DFT results

- IrCuAl (space group P3m1), pressurized to 9 GPa: DFT (PBEsol) density of states within about 0.2 eV of the Fermi energy 0.435 states/eV per atom, average Fermi velocity 5.728 10⁵ m/s
- Ni3Si5As (space group P3m1): DFT (LDA) density of states within about 0.2 eV of the Fermi energy 0.238 states/eV per atom
- Pt2AgCu (space group Fm-3m): DFT (PBEsol) density of states within about 0.2 eV of the Fermi energy 1.022 states/eV per atom, average Fermi velocity 3.007 10⁵ m/s
- beta-mercury (space group I4/mmm): DFT (PBEsol) density of states within about 0.2 eV of the Fermi energy 0.244 states/eV per atom, average Fermi velocity 11.62 10⁵ m/s, C11 37.48 GPa, C12 36.47 GPa, C13 32.87 GPa, C33 32.06 GPa
- cupric oxide (CuO) (space group P42/mmc): WC density of states within about 0.2 eV of the Fermi energy 0.543 states/eV per atom, average Fermi velocity 3.070 10⁵ m/s
- Si4Ge3C (space group P-43m), +3% biaxial strain in the (111) plane: DFT (PBE) density of states within about 0.2 eV of the Fermi energy 0.066 states/eV per atom
- FeTi2S4 (space group C2/m), +3% biaxial strain in the (001) plane, other dimensions held: DFT (LDA) (remark: doubtful: the average over energy may be far from the value at the Fermi level itself, and can even change the other way) density of states within about 0.2 eV of the Fermi energy 0.591 states/eV per atom
- Fe5Ni2 (space group C2/m), +2.4% equibiaxial strain in (001): DFT (PBE) density of states within about 0.2 eV of the Fermi energy 1.019 states/eV per atom, spin polarisation in the vicinity of the Fermi level -58.00 %, maximum local spin moment 2.691 μ_B, average in-plane stress (tensile positive) 7.307 GPa
- rock-salt lanthanum monosulfide (space group Fm-3m), pressurized to 1 GPa: PBE+SOC density of states within about 0.2 eV of the Fermi energy 0.542 states/eV per atom, average Fermi velocity 7.278 10⁵ m/s
- PtAu (space group P-6m2): PBE+rVV10L density of states within about 0.2 eV of the Fermi energy 0.519 states/eV per atom, average Fermi velocity 6.859 10⁵ m/s, E − E(CuPt-type) 19.89 meV per atom
- Ag3Cu2NiSn2 (space group Pmm2), -1.5% equibiaxial strain in (001): DFT (PBEsol) density of states within about 0.2 eV of the Fermi energy 0.335 states/eV per atom, strain energy Es 3.336 meV per atom, average in-plane stress (tensile positive) -2.114 GPa
- LaAgV2O6 (space group P4/mmm): DFT (PBE) density of states within about 0.2 eV of the Fermi energy 0.270 states/eV per atom, maximum local spin moment 0.762 μ_B
- HfNb2TaC4 (space group R3m): DFT (PBEsol) density of states within about 0.2 eV of the Fermi energy 0.299 states/eV per atom
- Fe2Co2N (space group P4/mmm), -0.8% equibiaxial strain in (001): DFT (LDA) density of states within about 0.2 eV of the Fermi energy 1.111 states/eV per atom, spin polarisation in the vicinity of the Fermi level -22.12 %, maximum local spin moment 2.073 μ_B
- GaPb3 (space group Fm-3m): revPBE (remark: doubtful) density of states within about 0.2 eV of the Fermi energy 0.628 states/eV per atom, average Fermi velocity 9.551 10⁵ m/s
- β1-NiZn: DFT (r2SCAN) density of states within about 0.2 eV of the Fermi energy 0.286 states/eV per atom, average Fermi velocity 7.726 10⁵ m/s
- ZrTiGe2 (space group P-6m2), P3m1 before relaxation: DFT (PBE) density of states within about 0.2 eV of the Fermi energy 0.238 states/eV per atom, energy relative to the P-6m2 phase 0.37 meV per atom
- AgInCuSn (space group Pm): PBEsol+D3(BJ) density of states within about 0.2 eV of the Fermi energy 0.366 states/eV per atom
- NiCu2AuSn2 (space group I4mm): DFT (PBEsol) density of states within about 0.2 eV of the Fermi energy 0.342 states/eV per atom, direction-averaged Drude plasma frequency 6.311 eV, in-plane Drude plasma frequency 7.032 eV, free-carrier plasma energy in the c direction 4.535 eV, direction-averaged resistivity scaling figure of merit (ρ0λ) 10.57 10⁻¹⁶ Ω m², bulk resistivity × MFP, basal plane 8.746 10⁻¹⁶ Ω m²
- SnSTe (space group P63mc): optB88-vdW density of states within about 0.2 eV of the Fermi energy 0.673 states/eV per atom
- LaFeO2S (space group P4/mmm): DFT (PBEsol) density of states within about 0.2 eV of the Fermi energy 0.572 states/eV per atom, spin polarisation in the vicinity of the Fermi level -58.33 %, maximum local spin moment 2.820 μ_B
- hcp cobalt (space group P63/mmc): DFT (PBEsol) density of states within about 0.2 eV of the Fermi energy 0.829 states/eV per atom, spin polarisation in the vicinity of the Fermi level -63.70 %, polycrystalline shear modulus in the Voigt-Reuss-Hill approximation 123.0 GPa, E_VRH 315.7 GPa, C11 416.7 GPa, C12 187.9 GPa; vs expt.: shear modulus = 75 GPa, Young's modulus = 210 GPa (298 K), C11 = 307 GPa (hcp), C12 = 165 GPa (single crystal, 298 K)
- HfTiN2 (space group P-6m2): DFT (PBEsol) density of states within about 0.2 eV of the Fermi energy 0.270 states/eV per atom
- PtCo2NiSi4 (space group Pm): DFT (PBEsol) density of states within about 0.2 eV of the Fermi energy 0.278 states/eV per atom
- SrMg (space group Pm-3m): LDA (VWN) density of states within about 0.2 eV of the Fermi energy 0.861 states/eV per atom, average Fermi velocity 4.639 10⁵ m/s
- BaNiSTe (space group Pmm2): SCAN (remark: doubtful: the average over energy may be far from the value at the Fermi level itself, and can even change the other way) density of states within about 0.2 eV of the Fermi energy 0.534 states/eV per atom
- Cu2NiSn (space group Cmcm): DFT (PBEsol) density of states within about 0.2 eV of the Fermi energy 0.456 states/eV per atom
- WMo (space group Cmmm): DFT (PBEsol) density of states within about 0.2 eV of the Fermi energy 0.543 states/eV per atom, average Fermi velocity 7.513 10⁵ m/s
- cubic SrNbO3: TPSS density of states within about 0.2 eV of the Fermi energy 0.240 states/eV per atom
- AuMg4As3 (space group P-6m2): DFT (r2SCAN) density of states within about 0.2 eV of the Fermi energy 0.279 states/eV per atom
- NbMo2Si6 (space group C222): BLYP density of states within about 0.2 eV of the Fermi energy 0.299 states/eV per atom
- SbNbP2Cl2 (space group P-6m2), at the lattice parameters of SbVP2Cl2: DFT (PBE) density of states within about 0.2 eV of the Fermi energy 0.615 states/eV per atom